We ran r2SCAN+rVV10 on PdCu2Sb2 (P-3m1) and found that its formation energy is -0.03 eV/atom.
When HfSn3 (C222) is calculated with r²SCAN, the D_calc is 9.41 g/cm³, the formation energy with respect to competing phases is 62 meV atom⁻¹, the cohesive energy is 4.17 eV/atom and the total density of states (TDOS) at E_F is 0.43 per eV per atom.